At the r2SCAN level, MgZr3N4 in I4/mmm shows a permittivity at 633 nm (ε1) of -4.6 and a permittivity at 633 nm (ε2) of 5.8.

At the r2SCAN+rVV10 level, monoclinic thallium hafnium tin telluride Tl₂HfSnTe₄ in P2/m shows an energy above hull of 6 meV/atom, a cohesive energy of 3.68 eV/atom, a density of 7.77 g/cm³ and a formation energy with spin-orbit coupling of -0.530 eV/atom.

According to r2SCAN+rVV10 shifted to the HSE06 gap, monoclinic cesium lanthanum hafnium selenide Cs₂La₂HfSe₆ in C2/m has a refractive index at long wavelengths of 2.30, an electronic permittivity of 5.27, a refractive index at 589 nm of 2.48, a birefringence at long wavelengths of 0.159, a birefringence at 589 nm of 0.237 and a Abbe number of 8.1.

According to r2SCAN, rhombohedral PbCd(SeO₃)₂ in R-3 has an electrons per atom (filled shells, Pb 6s) of 1.9, a band centre from the valence band top (filled shells, Pb 6s) of -5.83 eV, an electrons per atom (filled shells, Pb 6p) of 0.9, a band centre from the valence band top (filled shells, Pb 6p) of -3.32 eV, an electrons per atom (filled shells, Cd 4d) of 9.9 and a band centre from the valence band top (filled shells, Cd 4d) of -6.78 eV.